First-principles data

r2SCAN+rVV10 run on glassy TiO2, reaction Ti-O + CH3OH → Ti-OCH3 + H-O of one molecule with one Ti-O bond, in the product state for one representative 1.97 Å Ti–O bond, attacked Ti initially coordinated by 6 O, leaving O by 3 Ti at 102° and 145° to that bond (remark: a learned potential made the glass; other bonds change too; the attacked bond doesn't fully break) finished: Bader charge on the attacked Ti atom = 2.33 e, q_Bader(leaving O) = -1.27 e, Bader effective charge of the O atom originating from the molecule = -1.19 e, Bader charge on the transferred H atom = 0.64 e